Simulation summary

According to HSE06, H₆PdSr (R-3m) (-0.75% uniaxial strain along [0001]) has a computed Eg^dir of 3.491 eV.
According to LDA, BaCu₂Te₂ (P-3m1) (on the lattice of SrCu2Te2) has a computed Eg^dir of 0.690 eV.
According to evGW@r2SCAN, Mg5SSe4 (I4/mmm) (+1.5% biaxial strain in the (001) plane, other dimensions held) has a computed Eg^dir of 3.584 eV.
According to r2SCAN0, Zn6SeTe5 (P3m1) has a computed Eg^dir of 2.595 eV.